Simulation summary

When HfZr2O (space group C2) (at 3 GPa) is calculated with r²SCAN, the a is 5.561 Å, the lattice parameter b is 9.705 Å, the c is 5.130 Å, the crystal density is 9.045 g/cm^3, the avg. NN distance r_NN is 2.238 Å and the shortest Zr–X distance (X in the first shell) is 2.252 Å.